DFT results

Crystal; Space group; System; Theory; Remark; Result
Ba3SrZn2W2O12; R3m; F_O, site 9b at 0.17 0.83 0.58; r2SCAN with HSE06 band edges; further charges may be stable; "zero phonon line (hole capture at charge 0) 3.67 eV; relaxation energy (hole capture at charge 0) 0.99 eV; mean phonon energy (hole capture at charge 0) 75 meV; lower bound on the Huang Rhys factor (hole capture at charge 0) 13.2; classical barrier to nonradiative capture (hole capture at charge 0) 1.81 eV; emission peak if radiative (hole capture at charge 0) 2.68 eV"
1T-platinum(IV) sulfide; -; H_i; r2SCAN+rVV10 with HSE06 band edges; further charges may be stable; "zero phonon line (hole capture at charge -1) 0.77 eV; relaxation energy (hole capture at charge -1) 0.15 eV; mean phonon energy (hole capture at charge -1) 125 meV; classical barrier to nonradiative capture (hole capture at charge -1) 0.63 eV; emission peak if radiative (hole capture at charge -1) 0.62 eV; emission width at 300 K (hole capture at charge -1) 0.33 eV"
Gd3NbO7 (011) surface; Cmcm; outermost layer O, subsurface 2 O; DFT-r2SCAN; -; tensile surface stress averaged over directions 2.0 N/m
Sr2O(CN2); R-3m; O_N; r2SCAN with HSE06 band edges; -; "unpaired electrons (charge +1) 0.00; unpaired electrons (charge -1) 0.00; unpaired electrons (charge -2) 1"
Rb2Mg5As4; Cmcm; Ge on As's site, site 8f at 0 0.27 0.1, in the growth that favours it most; r2SCAN+rVV10 with HSE06 band edges; -; formation energy with Fermi level in mid gap 0.92 eV
CsErZnSe3; Cmcm; F_Se, site 8f at 0 0.38 0.56; DFT-HSE06; 4f levels left out; "transition level above valence band (+1/-1) 2.24 eV; transition level below conduction band (+1/-1) 0.81 eV"
Y2Pd5Si2 (100) surface; P4/mmm; outermost layer Pd3Si2, subsurface Y2Pd2; DFT-r2SCAN; -; work function 4.9 eV
h-BN; P63/mmc; interstitial H; PBE0; -; "metastable transition level above valence band (+1/0) 4.00 eV; metastable transition level above valence band (0/-1) 2.85 eV"